DFT results

compound; system; functional; remark; initial-state O 1s core-level binding energy shift relative to the O average in the defect-free film [eV]; initial-state ΔBE(O 1s) vs. the same atom without the defect [eV]
In-Ga-O in the amorphous phase (In:Ga at. ratio 1:1); "O atom (bonded to 2 In and 2 Ga; 2.82 Å from the defect) at interstitial H (charge -1; as a hydroxyl; nearest metals Ga at 2.6 Å, In at 2.6 Å, In at 2.6 Å, Ga at 3.1 Å and In at 3.2 Å)"; r2SCAN meta-GGA; "not checked against measurements; a learned potential made the glass; it may ionize in a larger cell; metals trap two of the electrons, and in HSE06 such forms are almost never as stable as charge +1; includes a lasting rearrangement of the glass; without the cell's charged background, about 0.2 eV higher per unit of positive charge; with the core hole its sign may differ"; 0.24; -0.60
amorphous Ga-Zn oxide (Ga:Zn = 1:5); "O atom (bonded to 1 Ga and 2 Zn; 2.73 Å from the defect) at an O vacancy (charge 0; the missing O was bonded to 4 Zn; nearest metals Zn at 1.5 Å, Zn at 1.5 Å, Zn at 1.9 Å, Zn at 2.4 Å and Zn at 3.4 Å)"; r2SCAN meta-GGA; "not checked against measurements; a learned potential made the glass; with the core hole its sign may differ"; -0.18; 0.15
amorphous In-Ga-Zn oxide (In:Ga:Zn = 1:3:6); "O atom (bonded to 1 Ga and 2 Zn; to 1 In, 1 Ga and 1 Zn without the defect; 2.59 Å from the defect) at an O vacancy (charge +2; the missing O was bonded to 1 In and 3 Zn; nearest metals Zn at 2.0 Å, Zn at 2.0 Å, In at 2.4 Å, Zn at 2.5 Å and Zn at 2.9 Å)"; r2SCAN meta-GGA; "not checked against measurements; a learned potential made the glass; without the cell's charged background, about 0.2 eV higher per unit of positive charge; with the core hole its sign may differ"; -0.09; 0.27
In-Zn-O in the amorphous phase (In:Zn at. ratio 1:1); "O atom (bonded to 2 In and 2 Zn; 3.43 Å from the defect) at interstitial H (charge -1; as H on metal; nearest metals Zn at 1.7 Å, Zn at 1.7 Å, Zn at 2.1 Å, In at 3.4 Å and Zn at 3.5 Å)"; r2SCAN meta-GGA; "not checked against measurements; a learned potential made the glass; usually not the lowest form at this charge; includes a lasting rearrangement of the glass; without the cell's charged background, about 0.2 eV higher per unit of positive charge; with the core hole its sign may differ"; -0.08; 0.01
In-Zn-O in the amorphous phase (In:Zn at. ratio 1:2); "O atom (bonded to 2 In and 2 Zn; 3.36 Å from the defect) at interstitial H (charge +1; as a hydroxyl; nearest metals Zn at 2.5 Å, Zn at 2.5 Å, Zn at 2.7 Å, Zn at 2.7 Å and In at 2.8 Å)"; r2SCAN meta-GGA; "not checked against measurements; a learned potential made the glass; without the cell's charged background, about 0.2 eV higher per unit of positive charge; with the core hole its sign may differ"; 0.46; 0.46
amorphous In-Ga oxide (In:Ga = 3:1); "O atom (bonded to 3 In and 1 Ga; 2.23 Å from the defect) at an O vacancy (charge +2; the missing O was bonded to 2 In and 2 Ga; nearest metals Ga at 2.2 Å, Ga at 2.3 Å, In at 2.3 Å, In at 2.4 Å and Ga at 3.6 Å)"; r2SCAN meta-GGA; "not checked against measurements; a learned potential made the glass; without the cell's charged background, about 0.2 eV higher per unit of positive charge; with the core hole its sign may differ"; 0.84; 0.56
amorphous Ga-Zn oxide (Ga:Zn = 5:1); "O atom (bonded to 3 Ga; 3.36 Å from the defect) at an O vacancy with one H 2.9 Å away (charge -1; as H on metal; the missing O was bonded to 3 Ga; the metals nearest to the vacant site are Ga at 1.6 Å, Ga at 1.6 Å, Ga at 2.1 Å, Ga at 3.4 Å and Ga at 3.4 Å)"; r2SCAN meta-GGA; "not checked against measurements; a learned potential made the glass; metals trap two of the electrons; without the cell's charged background, about 0.2 eV higher per unit of positive charge; with the core hole its sign may differ"; -0.53; 0.04
amorphous InGaZnO4; "O atom (bonded to 1 In, 1 Ga and 1 Zn; 2.15 Å from the defect) at interstitial H (charge -1; as a hydroxyl; nearest metals Ga at 2.6 Å, Ga at 2.7 Å, In at 2.9 Å, Ga at 3.0 Å and Ga at 3.4 Å)"; r2SCAN meta-GGA; "not checked against measurements; a learned potential made the glass; metals trap two of the electrons, and in HSE06 such forms are almost never as stable as charge +1; includes a lasting rearrangement of the glass; without the cell's charged background, about 0.2 eV higher per unit of positive charge; with the core hole its sign may differ"; 0.00; 0.15
a-In–Ga–Zn–O with cation ratio In:Ga:Zn = 2:3:1; "O atom (bonded to 3 Ga; 3.49 Å from the defect) at an O vacancy holding two H (charge 0; as two H on metals; the missing O was bonded to 1 In, 2 Ga and 1 Zn; nearest metals Ga at 2.0 Å, Ga at 2.2 Å, In at 2.3 Å, Zn at 2.8 Å and Ga at 3.4 Å)"; r2SCAN meta-GGA; "not checked against measurements; a learned potential made the glass; with the core hole its sign may differ"; -0.06; -0.05
amorphous Ga2O3; "O atom (of a hydroxyl; neighbours Ga at 1.83 Å (which has 4 O), Ga at 2.03 Å (6 O); H at 0.978 Å; 0.98 Å from the defect) at interstitial H (charge -1; as a hydroxyl; nearest metals Ga at 2.3 Å, Ga at 2.5 Å, Ga at 2.7 Å, Ga at 2.8 Å and Ga at 3.0 Å)"; r2SCAN meta-GGA; "not checked against measurements; a learned potential made the glass; metals trap two of the electrons; includes a lasting rearrangement of the glass; without the cell's charged background, about 0.2 eV higher per unit of positive charge; with the core hole its sign may differ"; 0.35; 0.34
a-In–Ga–Zn–O with cation ratio In:Ga:Zn = 3:1:1; "O atom (bonded to 1 In, 1 Ga and 1 Zn; 1.75 Å from the defect) at interstitial H (charge -1; as a hydroxyl; nearest metals Zn at 2.5 Å, Ga at 2.7 Å, In at 2.7 Å, Zn at 2.7 Å and In at 2.9 Å)"; r2SCAN meta-GGA; "not checked against measurements; a learned potential made the glass; it may ionize in a larger cell; metals trap two of the electrons, and in HSE06 such forms are almost never as stable as charge +1; without the cell's charged background, about 0.2 eV higher per unit of positive charge; with the core hole its sign may differ"; 0.02; 0.27
In-Ga-O in the amorphous phase (In:Ga at. ratio 1:5); "O atom (bonded to 3 Ga; 2.90 Å from the defect) at interstitial H (charge -1; as H on metal; nearest metals Ga at 1.6 Å, In at 2.0 Å, In at 3.3 Å, Ga at 3.4 Å and Ga at 3.5 Å)"; r2SCAN meta-GGA; "not checked against measurements; a learned potential made the glass; usually not the lowest form at this charge; without the cell's charged background, about 0.2 eV higher per unit of positive charge; with the core hole its sign may differ"; -0.34; 0.07